With DFT (r2SCAN), we obtain for NiPd4Al5 (P4/mmm) an ε″ (interband, 3 eV) of 9.7 and an ε″ (interband, 5 eV) of 5.9.
With DFT (r2SCAN), we obtain for Ba2Pt6AlP (#166) a ħω_p of 2.11 eV, a Fermi velocity vF (rms) of 3.41 ×10⁵ m/s, a ρ·λ of 44.8 ×10⁻¹⁶ Ω m², a smallest principal plasma frequency of 1.01 eV, an ωp,max of 2.48 eV and a ρλ along the most favorable axis of 32.2 ×10⁻¹⁶ Ω m².
Calculations on La5Ru2Ag (#140) with DFT (r2SCAN) yield a volume-specific absorption cross-section σ_abs/V of a small sphere in H₂O (400–700 nm) of 15 μm²/μm³ and a volume-specific absorption cross-section σ_abs/V of a small sphere in H₂O (700–1350 nm) of 4.5 μm²/μm³.
With DFT (r2SCAN), we obtain for Ta2Pt (#69) an elastic stiffness constant C11 of 255 GPa, an elastic stiffness constant C12 of 248 GPa, an elastic stiffness constant C13 of 195 GPa, an elastic stiffness constant C22 of 290 GPa, an elastic stiffness constant C23 of 168 GPa and an elastic stiffness constant C33 of 402 GPa.